DFT results

compound & symmetry & case & functional & remark & result \\
\hline
rhombohedral ordered Sn₂.₅Ge₀.₅C₂ & R3m & - & MS2 & doubtful & electronic density of states near the Fermi level (within about 0.2 eV) 0.150 states/eV per atom \\
trigonal TaNbMo & P3m1 & - & PW91 & - & electronic density of states near the Fermi level (within about 0.2 eV) 0.951 states/eV per atom; average electron speed at the Fermi level 4.822 10⁵ m/s \\
CsCl-type lead telluride & - & - & WC & - & electronic density of states near the Fermi level (within about 0.2 eV) 0.608 states/eV per atom; average electron speed at the Fermi level 6.106 10⁵ m/s \\
monoclinic ordered Ga₀.₅Al₀.₅Sb & Cm & applied [100]–[010] shear of +3.38% & r2SCAN & - & electronic density of states near the Fermi level (within about 0.2 eV) 0.366 states/eV per atom; average electron speed at the Fermi level 9.619 10⁵ m/s; strain energy 4.592 meV/atom; shearing stress 1.769 GPa \\
ordered W₀.₅Mo₀.₅Te₂ & - & atomically thin sheet & BLYP & - & electronic density of states near the Fermi level (within about 0.2 eV) 0.173 states/eV per atom \\
monoclinic GaAuH₂O₄ & Pm & - & PBE & - & electronic density of states near the Fermi level (within about 0.2 eV) 0.317 states/eV per atom \\
cubic Fe₃GaB & Pm-3m & - & r2SCAN & - & electronic density of states near the Fermi level (within about 0.2 eV) 0.807 states/eV per atom; DOS spin polarization near E_F -53.24 %; largest on-site spin moment 2.182 μ_B \\
hcp Ag & P63/mmc & - & PBE+D3(BJ) & - & electronic density of states near the Fermi level (within about 0.2 eV) 0.289 states/eV per atom; average electron speed at the Fermi level 12.99 10⁵ m/s \\